1. amorphous InGaZnO4, O atom (bonded to 1 Ga and 2 Zn at 1.80 to 1.98 Å), defect-free, quenched sample 8: HSE06 on r²SCAN geometries (remark: such values missed their lab check; a learned potential made the glass) NQCC C_Q for ¹⁷O 4.74 MHz
2. amorphous In-Ga mixed oxide with a molar In-to-Ga ratio of 2:1, O atom (bonded to 2 In and 1 Ga at 1.83 to 2.15 Å), defect-free, melt-quenched sample 1: r²SCAN with semicore states (remark: such values missed their lab check; a learned potential made the glass) NQCC C_Q for ¹⁷O 5.22 MHz
3. a-InGaZnO (In:Ga:Zn = 3:1:2), O atom (bonded to 2 In, 1 Ga and 1 Zn; to 1 In, 1 Ga and 1 Zn without the defect; 2.36 Å from the defect) at interstitial H (charge +1; as a hydroxyl; nearest metals Zn at 2.5 Å, Ga at 2.5 Å, In at 2.6 Å, In at 2.8 Å and In at 2.9 Å): r²SCAN (remark: such values missed their lab check; a learned potential made the glass) NQCC C_Q for ¹⁷O 2.57 MHz, η$_Q$ 0.41
4. amorphous In-Ga mixed oxide with a molar In-to-Ga ratio of 1:5, O atom (bonded to 3 Ga; 2.81 Å from the defect) (the lower in coupling of 2 such) at interstitial H (charge +1; as a hydroxyl; nearest metals Ga at 2.5 Å, Ga at 2.5 Å, Ga at 2.7 Å, Ga at 2.8 Å and Ga at 3.1 Å): r²SCAN (remark: such values missed their lab check; a learned potential made the glass) NQCC C_Q for ¹⁷O 5.82 MHz, η$_Q$ 0.52
5. a-InGaZnO (In:Ga:Zn = 1:3:2), O atom (bonded to 2 In and 2 Zn; to 2 In and 1 Zn without the defect; 3.82 Å from the defect) at interstitial H (charge -1; as a hydroxyl; nearest metals Ga at 2.4 Å, Ga at 2.5 Å, Zn at 2.6 Å, Zn at 2.7 Å and In at 2.8 Å): r²SCAN (remark: such values missed their lab check; a learned potential made the glass; metals trap two of the electrons, and in HSE06 such forms are almost never as stable as charge +1) NQCC C_Q for ¹⁷O 3.82 MHz, η$_Q$ 0.61
6. In$_2$O$_3$ in the amorphous state, O atom (bonded to 3 In; 3.92 Å from the defect) at interstitial H (charge -1; as H on metal; nearest metals In at 2.0 Å, In at 2.0 Å, In at 2.6 Å, In at 2.8 Å and In at 3.4 Å): HSE06 on r²SCAN geometries (remark: such values missed their lab check; a learned potential made the glass; usually not the lowest form at this charge) NQCC C_Q for ¹⁷O 5.95 MHz
7. amorphous In-Zn mixed oxide with a molar In-to-Zn ratio of 1:5, O atom (bonded to 4 Zn at 1.95 to 2.04 Å) (the lower in coupling of 2 such), defect-free, melt-quenched sample 1: r²SCAN (remark: such values missed their lab check; a learned potential made the glass) NQCC C_Q for ¹⁷O -2.14 MHz, η$_Q$ 0.57
8. amorphous In-Ga mixed oxide with a molar In-to-Ga ratio of 1:1, O atom (bonded to 1 In and 2 Ga; 3.46 Å from the defect) at an O vacancy holding one H (charge +1; as H on metal; the missing O was bonded to 4 In; nearest metals In at 2.2 Å, In at 2.3 Å, In at 2.4 Å, In at 2.5 Å and In at 3.7 Å): LAK on r²SCAN geometries (remark: such values missed their lab check; a learned potential made the glass) NQCC C_Q for ¹⁷O 4.52 MHz
9. a-InGaZnO (In:Ga:Zn = 2:2:1), O atom (bonded to 2 In and 1 Ga; 1.85 Å from the defect) at interstitial H (charge +1; as a hydroxyl; nearest metals Ga at 2.4 Å, Ga at 2.4 Å, In at 2.9 Å, In at 3.1 Å and Ga at 3.1 Å): HSE06 on r²SCAN geometries (remark: such values missed their lab check; a learned potential made the glass) NQCC C_Q for ¹⁷O 3.74 MHz
10. a-InGaZnO (In:Ga:Zn = 1:3:6), O atom (bonded to 2 Ga and 1 Zn; 2.88 Å from the defect) at an O vacancy (charge +2; the missing O was bonded to 1 Ga and 3 Zn; nearest metals Zn at 2.2 Å, Ga at 2.5 Å, Zn at 2.6 Å, Zn at 2.7 Å and Zn at 3.4 Å): r²SCAN (remark: such values missed their lab check; a learned potential made the glass) NQCC C_Q for ¹⁷O 5.62 MHz, η$_Q$ 0.51
11. a-InGaZnO (In:Ga:Zn = 1:1:4), O atom (bonded to 1 Ga and 3 Zn; 3.12 Å from the defect) at an O vacancy holding one H (charge -1; as H on metal; the missing O was bonded to 1 In, 1 Ga and 1 Zn; nearest metals Ga at 2.0 Å, In at 2.1 Å, Zn at 2.4 Å, In at 3.2 Å and Zn at 3.5 Å): HSE06 on r²SCAN geometries (remark: such values missed their lab check; a learned potential made the glass; it may ionize in a larger cell; metals trap two of the electrons, and in HSE06 such forms are almost never as stable as charge +1) NQCC C_Q for ¹⁷O -2.66 MHz
12. amorphous In-Ga-Zn oxide (In:Ga:Zn = 4:1:1), O atom (neighbours Ga at 1.82 Å (which has 4 O), Zn at 2.07 Å (5 O), In at 2.10 Å (6 O); 2.65 Å from the defect) at interstitial H (charge -1; as H on metal; nearest metals In at 1.7 Å, In at 2.1 Å, In at 3.1 Å, Ga at 3.2 Å and Ga at 3.4 Å): LAK on r²SCAN geometries (remark: such values missed their lab check; a learned potential made the glass; usually not the lowest form at this charge) NQCC C_Q for ¹⁷O 5.89 MHz, η$_Q$ 0.18
13. Ga$_2$O$_3$ in the amorphous state, O atom (bonded to 3 Ga; 3.75 Å from the defect) at interstitial H (charge -1; as a hydroxyl; nearest metals Ga at 2.5 Å, Ga at 2.5 Å, Ga at 2.6 Å, Ga at 2.7 Å and Ga at 2.7 Å): HSE06 on r²SCAN geometries (remark: such values missed their lab check; a learned potential made the glass; metals trap two of the electrons, and in HSE06 such forms are almost never as stable as charge +1; includes a lasting rearrangement of the glass) NQCC C_Q for ¹⁷O 6.19 MHz
14. amorphous In-Zn mixed oxide with a molar In-to-Zn ratio of 1:1, O atom (bonded to 1 In and 3 Zn; 3.02 Å from the defect) at an O vacancy (charge 0; the missing O was bonded to 3 In and 1 Zn; nearest metals Zn at 1.8 Å, In at 2.0 Å, In at 2.5 Å, In at 2.7 Å and Zn at 2.8 Å): r²SCAN (remark: such values missed their lab check; a learned potential made the glass) NQCC C_Q for ¹⁷O 4.03 MHz, η$_Q$ 0.23
15. amorphous In-Ga-Zn oxide (In:Ga:Zn = 5:1:6), O atom (bonded to 1 In and 3 Zn; 3.41 Å from the defect) at interstitial H (charge -1; as H on metal; nearest metals In at 1.8 Å, Zn at 2.2 Å, Zn at 2.5 Å, Zn at 3.2 Å and In at 3.3 Å): r²SCAN (remark: such values missed their lab check; a learned potential made the glass; usually not the lowest form at this charge) NQCC C_Q for ¹⁷O 2.12 MHz, η$_Q$ 0.53
16. a-InGaZnO (In:Ga:Zn = 4:2:3), O atom (bonded to 1 Ga and 2 Zn; 3.69 Å from the defect) at interstitial H (charge -1; as a hydroxyl; nearest metals Zn at 2.4 Å, Zn at 2.4 Å, Ga at 2.5 Å, Zn at 2.6 Å and Ga at 2.8 Å): r²SCAN (remark: such values missed their lab check; a learned potential made the glass; it may ionize in a larger cell; metals trap two of the electrons, and in HSE06 such forms are almost never as stable as charge +1) NQCC C_Q for ¹⁷O 3.96 MHz, η$_Q$ 0.34